{"compound": "zirconium selenide (ZrSe5)", "space_group": "Cmcm, #63", "method": "HSE06 with spin-orbit coupling", "band gap by HSE06 with spin-orbit coupling [eV]": 0.13, "topological band gap by HSE06 [eV]": 0.00}
{"compound": "PbBiO2Br", "space_group": "I4mm", "method": "HSE06 with spin-orbit coupling", "band gap by HSE06 with spin-orbit coupling [eV]": 2.33}
{"compound": "thallium strontium chloride (TlSrCl3)", "space_group": "Cmcm, #63", "method": "HSE06 with spin-orbit coupling", "band gap by HSE06 with spin-orbit coupling [eV]": 4.75, "topological band gap by HSE06 [eV]": 0.00}
{"compound": "bismuth antimonide (BiSb)", "space_group": "R3m, #160", "method": "HSE06 with spin-orbit coupling", "band gap by HSE06 with spin-orbit coupling [eV]": 0.00, "topological band gap by HSE06 [eV]": 0.00}
{"compound": "SbSnTe3", "space_group": "P2_1/m, #11", "method": "HSE06 with spin-orbit coupling", "band gap by HSE06 with spin-orbit coupling [eV]": 0.00, "topological band gap by HSE06 [eV]": 0.00}
{"compound": "magnesium mercury telluride (Mg2HgTe3)", "space_group": "P3m1, #156", "method": "HSE06 with spin-orbit coupling", "band gap by HSE06 with spin-orbit coupling [eV]": 1.03, "inversion energy by HSE06 (negative if inverted) [eV]": 1.03}
{"compound": "Bi6TiO8(PO4)2", "space_group": "C2", "method": "HSE06 with spin-orbit coupling", "band gap by HSE06 with spin-orbit coupling [eV]": 3.73}
{"compound": "Pb3CdSe4", "space_group": "Pm-3m", "method": "HSE06 with spin-orbit coupling", "band gap by HSE06 with spin-orbit coupling [eV]": 0.00, "inversion energy by HSE06 (negative if inverted) [eV]": -0.06}
{"compound": "antiperovskite Ca3OSn", "method": "HSE06 with spin-orbit coupling", "band gap by HSE06 with spin-orbit coupling [eV]": 0.24, "inversion energy by HSE06 (negative if inverted) [eV]": 0.24}
{"compound": "AsHgInSe", "space_group": "R3m, #160", "method": "HSE06 with spin-orbit coupling", "band gap by HSE06 with spin-orbit coupling [eV]": 0.09, "inversion energy by HSE06 (negative if inverted) [eV]": 0.09}
{"compound": "HfSTe", "space_group": "P3m1, #156", "method": "HSE06 with spin-orbit coupling", "band gap by HSE06 with spin-orbit coupling [eV]": 0.04, "inversion energy by HSE06 (negative if inverted) [eV]": 0.85}
{"compound": "CdAlBiTe", "space_group": "R3m", "method": "HSE06 with spin-orbit coupling", "band gap by HSE06 with spin-orbit coupling [eV]": 0.08, "inversion energy by HSE06 (negative if inverted) [eV]": 0.08}